| Formula | Space group | System | Theory | Remark | Result |
|---|---|---|---|---|---|
| β-gallium oxide | - | Te_{O}, 3-fold Ga-coordinated O site, mean distance 1.91 Å, total magnetic moment 0 μB for q = +4 and 1 μB for q = +3 | DD-r2SCAN | the same atoms are lower as another defect; one charge is never the lowest (negative U); an unsure charge correction | generalized coordinate change ΔQ, charge states +4/+3 5.98 amu^½ Å; maximum atomic displacement between charge states +4 and +3 0.83 Å |
| ferroelectric orthorhombic hafnium oxide | - | Ta_{Hf}, spin magnetic moments of 2 and 1 μB in charge states -1 and -2, respectively | HISS | one charge is never the lowest (negative U) | generalized coordinate change ΔQ, charge states -1/-2 8.72 amu^½ Å; maximum atomic displacement between charge states -1 and -2 0.57 Å |
| beta-silicon carbide | - | V_{Si}, N↑ − N↓ equivalent to 0 μB at q = 0 and 1 μB at q = -1, higher-lying local minimum at q = -1 | HSE | the spin is unsure; may be a broken-symmetry spin state | generalized coordinate change ΔQ, charge states 0/-1 0.72 amu^½ Å; maximum atomic displacement between charge states 0 and -1 0.06 Å |
| N3≡Ga• dangling bond near the Si₃N₄/GaN polar-face interfaces | - | Ga-face GaN(0001)/Si₃N₄, interface no. 1, 0.6 Å on the GaN side | HSE | one site in one model; the defect moves or rebonds away from this site; this method failed its lab check on Si and SiC; includes rebonding | offset ΔQ of the potential energy minima in the configuration coordinate diagram, +1/-1 8.5 amu^½ Å |
| β-silicon nitride | P6₃/m | Ge_{Si}, spin magnetic moments of 0 and 1 μB in charge states 0 and -1, respectively | r²SCAN | one charge is never the lowest (negative U) | generalized coordinate change ΔQ, charge states 0/-1 2.52 amu^½ Å; maximum atomic displacement between charge states 0 and -1 0.24 Å |
| low quartz (silica) | - | P_{Si}, N↑ − N↓ equivalent to 1 μB at q = 0 and 0 μB at q = -1, higher-lying local minimum at q = 0 | HISS | one charge is never the lowest (negative U) | generalized coordinate change ΔQ, charge states 0/-1 8.23 amu^½ Å; maximum atomic displacement between charge states 0 and -1 1.29 Å |
| InGaZnO4 | P2/m | P on O's site, with its cations ordered, on the O site with 3 In + 1 Zn neighbours at a mean 2.12 Å, net spin 0 μB at charge +7 and 1 μB at charge +6, in a metastable form at charge +6 | DD-r2SCAN | it has rearranged away from the named sites; one charge is never the lowest (negative U); an unsure charge correction | generalized coordinate change ΔQ, charge states +7/+6 5.34 amu^½ Å; maximum atomic displacement between charge states +7 and +6 0.42 Å |
| wurtzite GaN | P63mc | Mn on Ga's site next to a vacancy of Ga, net spin 1 μB at charge +2 and 2 μB at charge +1 | r²SCAN | the spin is unsure; may be a broken-symmetry spin state | generalized coordinate change ΔQ, charge states +2/+1 1.73 amu^½ Å; maximum atomic displacement between charge states +2 and +1 0.18 Å |
| hexagonal lanthanum oxide | P3̄m1 | Zn_{La}, spin magnetic moments of 3 and 2 μB in charge states +2 and +1, respectively | HISS | the same atoms are lower as another defect; the spin is unsure | generalized coordinate change ΔQ, charge states +2/+1 3.59 amu^½ Å; maximum atomic displacement between charge states +2 and +1 0.18 Å |
| an N vacancy near the interface of Si2N2O on Si(001) | - | 3.2 Å into the amorphous Si2N2O from interface 2, at a site bonded to 3 Si | HSE | one site in one model; this method missed its lab check; includes rebonding | offset ΔQ of the potential energy minima in the configuration coordinate diagram, +1/-1 13.9 amu^½ Å |
| sinoite (disilicon dinitride oxide) | - | V_{Si}, N↑ − N↓ equivalent to 0 μB at q = -2 and 1 μB at q = -3, higher-lying local minimum at q = -3 | HSE | - | generalized coordinate change ΔQ, charge states -2/-3 4.15 amu^½ Å; maximum atomic displacement between charge states -2 and -3 0.80 Å |
| α-alumina | R3̄c | Hᵢ, spin magnetic moments of 0 and 1 μB in charge states +1 and 0, respectively | HISS | one charge is never the lowest (negative U) | generalized coordinate change ΔQ, charge states +1/0 2.19 amu^½ Å; maximum atomic displacement between charge states +1 and 0 1.00 Å |
| near-interface oxygen vacancy in a-Al₂O₃/a-InGaZn₄O₇ | - | within a-Al₂O₃, 2.1 Å beyond interface 2, first shell of 3 Al | HSE | one site in one model; one charge is only metastable; a nearby site is lower; a lower state of another sort isn't counted; not converged with the cell's size; a lower structure may be missing; this method missed its lab check; includes rebonding | offset ΔQ of the potential energy minima in the configuration coordinate diagram, +2/+1 15.1 amu^½ Å |
| diamond cubic Si | Fd-3m | Au on Si's site next to Te on Si's site, net spin 1 μB at charge 0 and 0 μB at charge -1 | HSE | - | generalized coordinate change ΔQ, charge states 0/-1 2.36 amu^½ Å; maximum atomic displacement between charge states 0 and -1 0.11 Å |
| m-zirconia | - | S_{O}, 3-fold Zr-coordinated O site, mean distance 2.09 Å, total magnetic moment 1 μB for q = +1 and 0 μB for q = 0 | HISS | it has rearranged away from the named sites; one charge is never the lowest (negative U) | generalized coordinate change ΔQ, charge states +1/0 2.88 amu^½ Å; maximum atomic displacement between charge states +1 and 0 0.38 Å |
| diamond-cubic germanium | - | Ta_{Ge}, spin magnetic moments of 1 and 2 μB in charge states 0 and -1, respectively | HSE | - | generalized coordinate change ΔQ, charge states 0/-1 1.04 amu^½ Å; maximum atomic displacement between charge states 0 and -1 0.03 Å |
| monoclinic HZO | Pc | V_{O}, O site, 2 Hf + 2 Zr neighbours at a mean 2.19 Å, net moment 0 μB at charge 0 and 1 μB at charge -1, metastable form at charge 0 | HSE | - | generalized coordinate change ΔQ, charge states 0/-1 2.17 amu^½ Å; maximum atomic displacement between charge states 0 and -1 0.13 Å |
| near-interface oxygen vacancy in a-Al₂O₃/a-In₃GaZn₂O₈ | - | z = 2.6 Å into a-In₃GaZn₂O₈ (z = 0 at interface 1), bonding neighbors: 3 In, 1 Zn | HSE | one site in one model; the glass itself may hold the carrier; the defect moves or rebonds away from this site; a lower structure may be missing; this method missed its lab check; includes rebonding | offset ΔQ of the potential energy minima in the configuration coordinate diagram, +2/0 21.4 amu^½ Å |
| interstitial O near the interface of amorphous HfO2 on amorphous SiO2 | - | 1.8 Å into the amorphous HfO2 from interface 2, bonded to 4 Hf at charge +2, bonded to 2 Hf + 1 Si at charge -2 | HSE | one site in one model; a metastable level; includes a wider rearrangement of the stack; the defect moves or rebonds away from this site; not converged with the cell's size; this method missed its lab check; includes rebonding | offset ΔQ of the potential energy minima in the configuration coordinate diagram, 0/-1 22.7 amu^½ Å |
| zinc-blende SiGe | - | V_{Ge}–B_{Si} center, ordered compound, not a random alloy, M_tot(q = 0) = 1 μB, M_tot(q = -1) = 0 μB | HISS | the same atoms are lower as another defect; the spin is unsure | generalized coordinate change ΔQ, charge states 0/-1 5.43 amu^½ Å; maximum atomic displacement between charge states 0 and -1 0.50 Å |
| wurtzite AlN | P63mc | Be on Al's site next to a vacancy of Al, net spin 1 μB at charge +1 and 0 μB at charge 0, in a metastable form at charge +1 | DD-r2SCAN | the same atoms are lower as another defect; may be a broken-symmetry spin state; the spin is unsure | generalized coordinate change ΔQ, charge states +1/0 2.01 amu^½ Å; maximum atomic displacement between charge states +1 and 0 0.45 Å |